Computed values

Q: What does harmonic transition-state theory on RPBE//rev-vdW-DF2 give for CH$_3$CH(CH$_3$)OH(ads) → CH$_3$C(CH$_3$)OH(ads) + H(ads) on Ir(111) at a CO precoverage of 7.8 nm⁻² (1.03 nm² cell) (remark: the layer rearranges into a higher form than its reference, and a lower one may exist; the barrier may be too high, as the path starts above the reactants' lowest state; the barrier may be too low, as DFT didn't follow the whole path; may be too fast, as any rise to the separated fragments isn't counted; the reactant is unbound in this method, so this means little)?
A: The log10 of the forward rate constant in s⁻¹ (200 °C) is 6.1, the log10 of the forward rate constant in s⁻¹ (300 °C) is 7.3 and the log10 of the forward rate constant in s⁻¹ (400 °C) is 8.2.